{"compound": "LiMgVO4", "space_group": "Cmcm", "method": "r²SCAN", "elastic tensor component C11 [GPa]": 223, "elastic tensor component C12 [GPa]": 50.7, "elastic tensor component C13 [GPa]": 37.9, "elastic tensor component C22 [GPa]": 202, "elastic tensor component C23 [GPa]": 75.4, "elastic tensor component C33 [GPa]": 189}
{"compound": "rhombohedral Ba2Pd6InAs", "space_group": "R-3m, No. 166", "method": "r²SCAN", "C_abs/V of a small sphere in water (400–700 nm) [μm²/μm³]": 20, "C_abs/V of a small sphere in water (700–1350 nm) [μm²/μm³]": 5.6}
{"compound": "hexagonal MgZr2C", "space_group": "P63/mmc, No. 194", "method": "r²SCAN", "spectral position of the reflectivity minimum [nm]": 520, "R at the reflectance dip [%]": 34}
{"compound": "monoclinic In3NpCl7", "space_group": "Cm, No. 8", "method": "r2SCAN+rVV10", "volume per atom [Å³/atom]": 29}
{"compound": "NiZn2", "space_group": "Cmcm", "method": "r²SCAN", "spectral position of the reflectivity minimum [nm]": 470, "R at the reflectance dip [%]": 44}
{"compound": "tetragonal PF5", "space_group": "I4/m, No. 87", "method": "r2SCAN+rVV10", "modulus of rigidity (G) [GPa]": 18.9, "modulus of elasticity in tension [GPa]": 45.8, "transverse contraction ratio": 0.21, "crystallographic density D_x [g/cm³]": 3.11, "bulk modulus −V(∂P/∂V) [GPa]": 16.1, "A^U": 8.2}
{"compound": "Y5HfZn6", "space_group": "Immm", "method": "r²SCAN", "Y 4d orbital occupancy per atom": 2.5, "Y 4d-band center vs. E_F (occupied states) [eV]": -1.77, "Hf 5d orbital occupancy per atom": 3.5, "Hf 5d-band center vs. E_F (occupied states) [eV]": -1.69, "Zn 3d orbital occupancy per atom": 9.9, "Zn 3d-band center vs. E_F (occupied states) [eV]": -7.21}
{"compound": "trigonal CaCrIrO6", "space_group": "P-31c, No. 163", "method": "r2SCAN shifted to the HSE06 gap", "computed absorption onset energy minus bandgap [eV]": 0.00, "lowest photon energy with direct absorption coefficient α_dir ≥ 10 μm⁻¹ [eV]": 1.32, "direct optical absorption coefficient α at λ = 589 nm [per μm]": 37, "theoretical maximum power conversion efficiency of a 0.5 μm thick solar cell from direct absorption [%]": 33.4}